| crystal | functional | energy from the start [eV] |
|---|---|---|
| Si: the Si(001) surface with 1 B, 2 P and 2 H added, and 2 Si removed, structure 2a97d2 | PBEsol | -2.21 |